Simulation summary

PBEsol ΔSCF on r2SCAN geometries run on IGZO (InGaZnO4) in P2/m, #10, point defect Zn_Ga, Ga and Zn ordered in rows, charge -1, atom: Ga with 5 O at 1.86 to 2.02 Å, 3.1 Å from the defect (remark: such values missed their lab check, which had only other elements) finished: core-level Ga 2p binding-energy shift (relative to the perfect crystal) = -0.55 eV